Au<sub>5</sub>Sc<sub>4</sub>Ca (P4/mmm, no. 123) | r2SCAN | wavelength (dip in reflectance): 480 nm | reflectance (dip in reflectance): 28 %
Ga<sub>4</sub>CuNi (I4/mcm, no. 140) | r2SCAN | wavelength (dip in reflectance): 550 nm | reflectance (dip in reflectance): 56 %
Sc4CSb2 (I4/mmm) | r2SCAN | wavelength (dip in reflectance): 740 nm | reflectance (dip in reflectance): 30 %
Y<sub>4</sub>SiSe<sub>2</sub>S (P2/m, no. 10) | r2SCAN | wavelength (dip in reflectance): 700 nm | reflectance (dip in reflectance): 23 %
Cu2AlS3 (Cc) | r2SCAN | wavelength (dip in reflectance): 670 nm | reflectance (dip in reflectance): 5 %
La<sub>8</sub>GeSe<sub>7</sub> (Fm-3m, no. 225) | r2SCAN+rVV10 | wavelength (dip in reflectance): 740 nm | reflectance (dip in reflectance): 22 %
Cu<sub>2</sub>CaSr<sub>2</sub>TlO<sub>7</sub> (P4/mmm, no. 123) | r2SCAN | wavelength (dip in reflectance): 610 nm | reflectance (dip in reflectance): 13 %
Pt<sub>3</sub>Ta (Pmmn, no. 59) | r2SCAN | wavelength (dip in reflectance): 630 nm | reflectance (dip in reflectance): 51 %
CoZnGe (P4/nmm) | r2SCAN | wavelength (dip in reflectance): 580 nm | reflectance (dip in reflectance): 40 %
SnRhBaGe (P4/nmm, no. 129) | r2SCAN | wavelength (dip in reflectance): 420 nm | reflectance (dip in reflectance): 43 %
Sr3PtZn (P21/m) | r2SCAN | wavelength (dip in reflectance): 430 nm | reflectance (dip in reflectance): 34 %
Sn<sub>2</sub>CuNiY (I-4m2, no. 119) | r2SCAN | wavelength (dip in reflectance): 610 nm | reflectance (dip in reflectance): 43 %
AgPtBa<sub>2</sub>N (P4/mmm, no. 123) | r2SCAN+rVV10 | wavelength (dip in reflectance): 560 nm | reflectance (dip in reflectance): 34 %
GaLaSrGe (Amm2, no. 38) | r2SCAN | wavelength (dip in reflectance): 660 nm | reflectance (dip in reflectance): 43 %
Mg2PdAl (P63/mmc) | r2SCAN | wavelength (dip in reflectance): 440 nm | reflectance (dip in reflectance): 47 %
Sc<sub>10</sub>C<sub>3</sub>Bi<sub>4</sub> (I4/mmm, no. 139) | r2SCAN | wavelength (dip in reflectance): 610 nm | reflectance (dip in reflectance): 32 %